Computed values

Crystal; Method; Mg-O distance to the leaving ligand in the reactant [Å]; Total Wiberg-Mayer bond order to the leaving ligand; Relaxed force constant of the bond that breaks [N/m]; Bader charge on the leaving ligand in the reactant [e]; Electronic dissociation energy to unrelaxed fragments [kJ/mol]
gas-phase reaction MgCp(OSiMe3) → MgCp + OSiMe3; PBE0-D3(BJ); 1.790; 0.31; 323; -0.89; 479
gas-phase reaction Mg(OiPr)2 → Mg(OiPr) + OiPr; PBE0-D3(BJ); 1.760; 0.31; 341; -0.88; 384